[r2SCAN] Rb3H3As2O8 [P1]: electron DOS mass m_de = 0.50 m_0, effective density of states at the conduction band edge at 300 K = 8.8e+18 per cm³, energy distance from the lowest conduction band to the next = 1.70 eV, hole effective mass = 18 m_0, hole density-of-states effective mass = 12 m_0, valence band effective density of states N_v at 300 K = 1.1e+21 per cm³
[r2SCAN] Cu8ZnIn3 intermetallic [R3m, no. 160]: V_zz at the Zn nucleus = -0.53 ×10²¹ V/m², EFG asymmetry parameter η at the Zn site = 0.00, magnitude of e²qQ/h at the Zn site = 1.56 MHz, highest zero-field quadrupole resonance frequency of the Zn nuclei = 0.468 MHz
[r2SCAN] CaPd2Bi intermetallic [Pmmn, no. 59]: reflectance at 450 nm = 46 %, reflectance at 550 nm = 51 %, reflectance at 633 nm = 52 %, reflectance at 650 nm = 52 %
[r2SCAN] LaScIn2 [P4/mmm]: real part ε_1 of the complex permittivity for 633 nm light = -1.8, imaginary part of the relative permittivity at 633 nm = 26
[r2SCAN] Pt2MnIn intermetallic [I4/mmm, no. 139]: heat of formation = -0.64 eV per atom
[r²SCAN+rVV10] ZrSeCl [Pmmn]: real part ε_1 of the complex permittivity for 633 nm light = 3.8, imaginary part of the relative permittivity at 633 nm = 0.71
[r²SCAN+U shifted to the HSE06 gap] ZnUSbO6 [P-31c]: n(E ⊥ c) at 589 nm = 2.11, c-axis refractive index at 589 nm = 2.12
[r²SCAN+rVV10] Dy3NTe3 [P2_1/c, no. 14]: effective mass of holes at an angle of 12° to [101] = 0.23 m_0, effective mass of holes at an angle of 8° to [10−1] = 0.73 m_0, hole effective mass along the b axis = 1.0 m_0
[r2SCAN] LaPtGe2 [Immm]: ρλ figure of merit along the worst transport axis = 44.3 ×10⁻¹⁶ Ω m²
[r²SCAN shifted to the HSE06 gap+SOC] Na3Ba3Bi2As (sodium barium bismuth arsenide) [P-62m, no. 189]: static refractive index n(0) = 3.11, high-frequency dielectric constant ε_∞ = 9.66, n(589 nm) = 3.63, birefringence Δn at long wavelengths = 0.055, birefringence at 589 nm = 0.304, photon energy at which the direct absorption coefficient reaches 1 μm⁻¹ = 0.96 eV
[r2SCAN] BaAgAu2Si (barium silver gold silicide) [P4/mmm, no. 123]: average atomic basin volume of barium from Bader analysis = 26.7 Å3, average atomic basin volume of silver from Bader analysis = 24.3 Å3, average atomic basin volume of gold from Bader analysis = 29.1 Å3, average atomic basin volume of silicon from Bader analysis = 12.8 Å3
[r²SCAN+U+rVV10] NaPb2MnBr8 (sodium lead manganese bromide) [P2/m, no. 10]: D(E_F) = 0.30 per eV per atom
[r²SCAN+rVV10] Ba2ZnBiSb (barium zinc bismuth antimonide) [Cmc2_1, no. 36]: magnitude of e²qQ/h at the Bi site = 413 MHz, highest zero-field quadrupole resonance frequency of the Bi nuclei = 65.5 MHz, V_zz at the Sb nucleus = -22.5 ×10²¹ V/m², EFG asymmetry parameter η at the Sb site = 0.97, magnitude of e²qQ/h at the Sb site = 296 MHz, highest zero-field quadrupole resonance frequency of the Sb nuclei = 78.7 MHz
[r²SCAN+rVV10 shifted to the HSE06 gap] Na3PmDy2Te6 (sodium promethium dysprosium telluride) [C2/m, no. 12]: index of refraction at 589 nm for light polarized perpendicular to the ab-plane = 2.76, refractive index n along [010] at λ = 589 nm = 3.08, refractive index at 589 nm for light polarized along a = 3.08
[r2SCAN] Y3MgCu3 intermetallic [Cmcm, no. 63]: Drude plasma energy ħΩ_p = 3.32 eV, r.m.s. Fermi speed = 3.42 ×10⁵ m/s, electrical resistivity times electron MFP = 16.8 ×10⁻¹⁶ Ω m², minimum plasma frequency = 2.12 eV, highest plasma frequency ω_p in any direction = 4.27 eV, resistivity–mean free path product along the best axis = 11.3 ×10⁻¹⁶ Ω m²
[r2SCAN] AlSb2O6 [P321, no. 150]: mean atomic volume = 11.1 Å3/atom
[r²SCAN+rVV10 shifted to the HSE06 gap] Pb2Bi2Se5 (lead bismuth selenide) [P-3m1, no. 164]: calculated excess of the optical onset over the energy gap = 0.44 eV, photon energy at which the direct absorption coefficient reaches 10 μm⁻¹ = 1.78 eV, linear absorption coefficient (direct transitions, 589 nm) = 16 per μm, ideal solar conversion efficiency of a 0.5 micron thick PV cell without phonon-assisted absorption = 22.0 %
[r2SCAN] Pt3Zn [I4/mmm]: ρλ figure of merit along the worst transport axis = 39.7 ×10⁻¹⁶ Ω m²
[r²SCAN+rVV10] GdAlCl6 (gadolinium aluminum chloride) [C2, no. 5]: saturation magnetic polarisation J_s = 0.39 T
[r2SCAN] UCm2N4 [Pbam, no. 55]: number of electrons in occupied 5f states per curium atom = 7.1, ε_5f − E_VBM (Cm, occupied states) = -1.83 eV, per-atom electron population of the occupied N(2p) states = 3.8, barycentre of the filled part of the N 2p band referenced to the valence band edge E_v = -2.22 eV
[r2SCAN] La8Ag2In intermetallic [C2/m, no. 12]: Drude plasma energy ħΩ_p = 2.50 eV, r.m.s. Fermi speed = 2.65 ×10⁵ m/s, electrical resistivity times electron MFP = 22.8 ×10⁻¹⁶ Ω m², minimum plasma frequency = 2.13 eV, highest plasma frequency ω_p in any direction = 2.74 eV, resistivity–mean free path product along the best axis = 18.9 ×10⁻¹⁶ Ω m²
[HSE06] Li5AlS4 (lithium aluminum sulfide) [P2_1/m, no. 11]: calculated minimum direct band gap = 4.87 eV, calculated E_g (with SOC) = 4.68 eV
[r²SCAN+rVV10] CoN2F2 [P-3m1, no. 164]: max. atomic-sphere spin moment m_s = 2.62 μ_B
[r2SCAN] La6GeSi2 [Immm, no. 71]: D(E_F) = 0.90 per eV per atom